Computed values

r²SCAN run on Ca8InAl2 in Immm finished: magnetisation = 0.012 T, spin polarisation at Fermi level = 32 %
r²SCAN run on Ba2SrReO6 in R-3 finished: electron density of states mass = 4.0 m_e, effective density of conduction states at 300 K = 2e+20 per cm³, distance to the next conduction band of its spin = 0.00 eV, distance to the conduction bottom of the other spin = 0.11 eV, hole mass = 2.8 m_e, hole density of states mass = 7.8 m_e